First-principles data

Calculations on a (0001) slab of CaBi2O4 (R-3m) (terminated by Bi over O, from the bulk band edges) with r²SCAN+rVV10 yield an ionization potential of 4.70 eV.

Calculations on the point defect V_F in BaZn(BO3)F (P-6) (optimal growth conditions for forming the defect) with r²SCAN with HSE06 band edges yield a defect formation enthalpy with the Fermi energy at midgap of -0.19 eV.

With r²SCAN+rVV10, we obtain for YSbBr6 (C2) an electron affinity of the monolayer of 3.41 eV, a layer thickness z_max − z_min from atomic coordinates of 3.20 Å, an interlayer spacing in the crystal of 6.34 Å and a closest interlayer contact distance of 3.90 Å.

Calculations on a (110) slab of C20H28CoNa2O26 (P-1) (terminated by HO3 over CH5O, from the bulk band edges) with r²SCAN+U+rVV10 yield an ionization potential of 6.17 eV.